First-principles data

* barium scandium sulfide (BaSc<sub>2</sub>S<sub>3</sub>) (P-3m1, trigonal), (11-20) face, 3.8 Å thick film: vdW-DF3-opt2 work function 2.65 eV
* WCo<sub>3</sub> intermetallic, (100)-oriented slab, ~8 Å thick ({0001} of the parent hexagonal lattice), outermost Co replaced by Ir: r²SCAN density of states within about 0.2 eV of the Fermi level 0.757 states/eV per atom, spin polarisation near the Fermi level -27.43 %, largest spin moment on one atom 1.389 μB
* Hf<sub>6</sub>PSi<sub>2</sub> (P-62m, hexagonal): r2SCAN+SOC (remark: doubtful: it includes the strain energy of another functional's geometry) energy of formation -0.85 eV/atom
* MgY<sub>2</sub>Pd<sub>3</sub> intermetallic (P4/mmm, tetragonal): GGA-PBEsol density of states within about 0.4 eV of the Fermi level 0.480 states/eV per atom, shear modulus (Hill average) 36.45 GPa, Young's modulus (Hill average) 97.49 GPa, elastic constant C11 136.1 GPa, elastic constant C12 77.93 GPa, elastic constant C13 79.71 GPa
* Ba<sub>8</sub>Br<sub>8</sub>GeSi (P-1, triclinic): PET-OMAD-S (machine-learned potential) energy of formation -1.71 eV/atom
* palladium tin telluride (Pd<sub>6</sub>SnTe<sub>2</sub>) (P31m, trigonal), Br<sub>Te</sub>, 1 out of 12: r2SCAN-L (remark: doubtful: it includes the strain energy of another functional's geometry) substitution energy 0.67 eV
* calcium palladium silver silicide (CaPdAgSi<sub>2</sub>) (I-4m2, tetragonal), (100) face, 4.2 Å thick film: r2SCAN+D3(BJ) (remark: doubtful) density of states within about 0.2 eV of the Fermi level 0.396 states/eV per atom
* Au<sub>5</sub>Cu<sub>6</sub>Zn intermetallic (Immm, orthorhombic): PET-OMAD-S (machine-learned potential) bulk modulus 149 GPa
* MgCdZnSe3 (Imm2), (010) surface, 8.3 Å film: PBEsol+D3 ionization energy 5.90 eV
* cesium rubidium gold phosphide (CsRbAuP) (Ama2, orthorhombic), (010) face, 19.0 Å thick film: HISS (remark: doubtful: the gap is so narrow that the bands may be crossed or inverted) computed smallest direct gap 0.062 eV
* Y<sub>3</sub>NiGa<sub>3</sub>Sn<sub>2</sub> intermetallic (P-62m, hexagonal): r²SCAN lattice constant a 7.261 Å, lattice constant c 4.250 Å, density 6.606 g/cm³, mean distance to the nearest neighbour 2.739 Å, shortest distance between two atoms 2.646 Å
* Cl<sub>5</sub>Fr<sub>2</sub>OTa (I4mm, tetragonal), (100) face, 7.1 Å thick film: r2SCAN+D3(BJ)-ATM computed smallest direct gap 3.350 eV
* Au<sub>3</sub>Ag<sub>3</sub>In<sub>2</sub> intermetallic (P3m1, trigonal), (11-20) face, 4.4 Å thick film: r²SCAN work function 4.54 eV
* AsCl<sub>5</sub>Fr<sub>2</sub> (I4mm, tetragonal), Va<sub>Fr</sub>[0], 32 atoms/cell: HISS computed widest gap near the Fermi level 4.005 eV, computed gap between filled and empty levels 0.000 eV, net spin moment of the cell 1 μB, largest spin moment on one atom 0.102 μB
* Y<sub>2</sub>RuCo intermetallic (P4/mmm, tetragonal): r²SCAN (remark: doubtful: the cells may be in different spin or electronic states, so their differences needn't come from the stated change) lattice constant a 4.755 Å, lattice constant c 3.367 Å
* Ir4Ni5 (I4/mmm): AM05 density of states within about 0.4 eV of the Fermi level 1.491 states/eV per atom